Computed values

| Formula | Symmetry | Case | Theory | Remark | Result | measured |
|---|---|---|---|---|---|---|
| UCu2 | Cmcm | - | PBEsol+SOC | - | magnetic moment 0.72 μB/atom | - |
| Sc4RhAu2Ga | R-3m | - | DFT-PBEsol | - | frequency of the lowest Γ-point optical mode (negative values denote imaginary frequencies) 42.71 cm-1 | - |
| Ni3Pt2Sn4 | P3m1 | - | DFT-r2SCAN | - | bulk elastic modulus 140 GPa | - |
| ZrTi7N4 | Amm2 | +1.6% uniaxial strain along [100] | DFT-r2SCAN | - | volume 12.9 Å3/atom | - |
| Al2Fe6Ga3In | Cm | - | DFT-PBEsol | - | ρ_calc 7.764 g/cm^3; nearest-neighbor distance averaged over all atoms 2.543 Å; a-axis length 7.612 Å; lattice constant b 7.227 Å; unit-cell parameter c 5.860 Å; ∠(a, c) of the conventional cell 108.9 ° | - |
| AuCo2Zr2 | Immm | - | DFT-PBEsol | - | ΔHf -0.42 eV/atom | - |
| zinc-blende beryllium monosulfide | F-43m | (111) in-plane biaxial strain of -1.5% | DFT-HSE06 | - | calculated lowest direct bandgap 6.543 eV; harmonic mean of the directional hole effective masses 0.440 m₀; energy difference ΔE with respect to the unstrained lattice 5.033 meV atom⁻¹; mean in-plane stress (negative in compression) -3.825 GPa | - |
| Co7Si | Fm-3m | - | PET-OMat-S (machine-learned potential) | - | volume 10.7 Å3/atom | - |
| Hf4Se | Pm-3m | - | N12-SX | - | electronic DOS in a window of about ±0.2 eV centered on the Fermi energy 0.463 states/eV per atom | - |
| ReTe2Cl12 | P-1 | +2.4% uniaxial strain along [001] | PBEsol+SOC | - | largest on-site spin moment 2.067 μ_B; magnitude of the largest atomic orbital magnetic moment 0.078 μ_B | - |
| tetragonal SiS2 | I-42d | +2.4% shear strain between [110] and [001] | DFT-r2SCAN | - | calculated bandgap energy 3.53 eV | - |
| CsCl-type CoFe | - | uniaxial strain ε = -0.8% along [001] | DFT-PBEsol | - | ρ_calc 8.711 g/cm^3; nearest-neighbor distance averaged over all atoms 2.422 Å; shortest Co nearest-neighbour distance 2.422 Å; longest center-to-vertex distance in the Co coordination polyhedron 2.422 Å; ⟨ε⊥⟩ 0.267 % | unstrained CoFe (wairauite, Pm-3m): density = 8.23 g/cm³ (calculated from X-ray cell) |
| CrCu5P | P4/mmm | - | MACE-MPA-0 (machine-learned potential) | not the ground state | bulk elastic modulus 120 GPa | - |
| In7Te | Fm-3m | +0.75% uniaxial strain along [110] | DFT-PBEsol | doubtful: the k-mesh, or the interpolation on it, may be too coarse | volume 26.7 Å3/atom | - |
| CoCrPt2 | P4/mmm | - | MGGAC | - | calculated bandgap energy 0.00 eV | - |
| Al2Ir2La | I4/mmm | - | optB86b-vdW | doubtful: it includes the strain energy of another functional's geometry | ΔHf -0.83 eV/atom | - |
| AuP2ScSe6 | P-31c | - | DFT (LDA) | - | calculated bandgap energy 0.81 eV | - |
| Ag3TaS3Te | R3m | - | MACE-MPA-0 (machine-learned potential) | - | ΔHf -0.45 eV/atom | - |
| CsGd4Rb3S8 | R-3m | - | DFT-PBEsol | - | Debye temperature ΘD from the average sound velocity 257.0 K | - |
| AsLi2PSr | I4mm | - | PET-MAD-S 1.6 (machine-learned potential) | - | modulus of rigidity (Hill average) 43.25 GPa; VRH-averaged elastic modulus E 98.77 GPa; second-order elastic constant C11 118.2 GPa; second-order elastic constant C12 13.67 GPa; second-order elastic constant C13 14.86 GPa; second-order elastic constant C33 92.73 GPa | - |
| C6HfMo2Nb4Zr | Pm | - | DFT-r2SCAN | - | ΔHf -0.56 eV/atom | - |
| AuPd3 | Cmmm | under 3 GPa pressure | optB88-vdW | - | electronic DOS in a window of about ±0.2 eV centered on the Fermi energy 1.499 states/eV per atom; Fermi-surface average of vF 2.625 10⁵ m/s | - |
| Ge3Si2C | P3m1 | +1.5% shear strain between [11-20] and [0001] | DFT-PBEsol | - | electronic DOS in a window of about ±0.2 eV centered on the Fermi energy 0.139 states/eV per atom; energy difference ΔE with respect to the unstrained lattice 0.654 meV atom⁻¹; tangential stress 0.779 GPa | - |
| FMnO | P4_12_12 | - | HSEsol | not the ground state | calculated bandgap energy 2.07 eV | - |
| CuNaSe | Cmme | - | DFT-PBEsol | - | median optical excitation energy 4.598 eV | - |
| La4N5Zr | I4/m | - | DFT-PBEsol | - | ΔHf -1.47 eV/atom | - |
| Ge4Ni2TaZr | P4mm | +3.6% [001]/[100] shear strain | PET-OMat-S (machine-learned potential) | - | energy difference ΔE with respect to the unstrained lattice 5.641 meV atom⁻¹; tangential stress 3.237 GPa | - |
| Cu2Ru3Si5 | R-3m | - | PET-OMat-S (machine-learned potential) | - | ΔHf -0.15 eV/atom | - |
| GeHf3Si2Ti3 | P-62m | - | DFT-HSE06 | - | second-order elastic constant C33 206.5 GPa; second-order elastic constant C44 123.2 GPa; Poisson's ratio (Voigt–Reuss–Hill average) 0.234; polycrystalline longitudinal sound velocity 5.737 km s⁻¹; S-wave velocity of the polycrystalline material 3.380 km s⁻¹; Debye temperature ΘD from the average sound velocity 431.4 K | - |
| MnNiO8S2 | P-3m1 | - | MS2 | - | magnetic moment 0.58 μB/atom | - |
| AlO8RbSe2 | P-3m1 | under 12 GPa pressure | DFT-r2SCAN | doubtful | harmonic mean of the directional hole effective masses 2.445 m₀ | - |
| SbGa3Se4Te2 | Cm | -0.8% uniaxial strain along [100] | PET-MAD-S 1.6 (machine-learned potential) | - | energy difference ΔE with respect to the unstrained lattice 0.281 meV atom⁻¹; uniaxial stress σ (positive in tension) -0.379 GPa | - |